Within r2SCAN+rVV10, C₃₂H₃₆Al₂Cl₂CrN₂S₂ (No. 2) is found to have an effective mass of electrons at an angle of 13° to [01−1] of 21 m₀ and an effective mass of electrons at an angle of 13° to [011] of 41 m₀.